Simulation summary

When Zr₂BiSb (space group R3m) (uniaxial [0001] strain of -1.5%) is calculated with HSE06 hybrid DFT, the volume is 25.3 A^3/atom.